{"formula": "monoclinic CdSSe₂Te₃Zn₅", "sg": "Cm", "xc": "LAK", "remark": "doubtful: it includes the strain energy of another functional's geometry", "E_mix (ref. CdZn₅SSe₅ and CdZn₅STe₅, both Cm) [meV/atom]": 18.64}